B2GP-PLYP-D3(BJ)//ωB97X-D3(BJ) predicts that the gas-phase dissociation Mo(NtBu)2Me → Mo(NtBu)Me + NtBu (remark: not checked against measurements; the double hybrid and the other functionals disagree) has a bond dissociation energy at 0 K of 5.34 eV.

CCSD(T)//ωB97X-D3(BJ) gives cleavage of the FeF–CO bond in gas-phase FeF(CO) (remark: not checked against measurements; a ground state's spin is unsure) a bond dissociation energy at 0 K of 1.21 eV.

ωB97M-V//ωB97X-D3(BJ) predicts that the unimolecular decomposition of GeHF2Cl(g) to GeF2Cl(g) and H(g) (remark: not checked against measurements) has a bond dissociation energy at 0 K of 3.46 eV.

B2GP-PLYP-D3(BJ)//ωB97X-D3(BJ) predicts that the gas-phase dissociation FeI2(CO)2 → FeI(CO)2 + I (remark: not checked against measurements; a ground state's spin is unsure) has a bond dissociation energy at 0 K of 1.97 eV.

CCSD(T)//ωB97X-D3(BJ) predicts that the gas-phase dissociation NMe2Pr → (CH3)2NCH2CH2 + CH3 (parent molecule: N,N-dimethylpropylamine) (remark: not checked against measurements) has a bond dissociation energy at 0 K of 3.76 eV.

CCSD(T)//ωB97X-D3(BJ) predicts that the gas-phase dissociation TiCpMe → TiMe + Cp (remark: not checked against measurements) has a bond dissociation energy at 0 K of 4.65 eV.

ωB97M-V//ωB97X-D3(BJ) predicts that the gas-phase dissociation Si(SiH3)Cl3 → Si(SiH3)Cl2 + Cl (remark: not checked against measurements) has a bond dissociation energy at 0 K of 4.65 eV.

B2GP-PLYP-D3(BJ)//ωB97X-D3(BJ) predicts that the gas-phase dissociation AuMe(NH3) → AuMe + NH3 (remark: not checked against measurements) has a bond dissociation energy at 0 K of 1.25 eV.

PBE0-D3(BJ)//ωB97X-D3(BJ) gives the unimolecular decomposition of LaI2(g) to LaI(g) and I(g) (remark: not checked against measurements; includes a large, rough spin-orbit shift; a ground state's spin is unsure) a bond dissociation energy at 0 K of 3.82 eV.

PBE0-D3(BJ)//ωB97X-D3(BJ) predicts that the gas-phase dissociation Li(O2CH) → Li + O2CH (remark: not checked against measurements) has a bond dissociation energy at 0 K of 5.05 eV.

ωB97M-V//ωB97X-D3(BJ) gives the gas-phase dissociation W(CO)2(N2) → W(CO)2 + N2 (remark: not checked against measurements) a bond dissociation energy at 0 K of 1.18 eV.

PBE0-D3(BJ)//ωB97X-D3(BJ) gives the gas-phase dissociation B(PH3) → B + PH3 (remark: not checked against measurements; a ground state's spin is unsure) a bond dissociation energy at 0 K of 0.70 eV.